First-principles data

Q: What does r2SCAN give for monoclinic Sr2VP2O9 in Cc?
A: The largest atomic spin magnetic moment is 1.050 μB.

Task: estimate the PBE result for monoclinic Ba2H6CoO6 in P2_1/c (+3.6% (010) biaxial strain, out-of-plane dimension fixed).
Answer: largest atomic spin magnetic moment 2.467 μB, strain energy 7.127 meV/atom and average in-plane normal stress (+ tensile, − compressive) 2.495 GPa

Q: What does r2SCAN give for monoclinic Cd2FeGaO5 in Cc?
A: The largest atomic spin magnetic moment is 4.060 μB.

Q: What does PBEsol give for orthorhombic Hf3VO8 in Pmmm?
A: The largest atomic spin magnetic moment is 1.055 μB.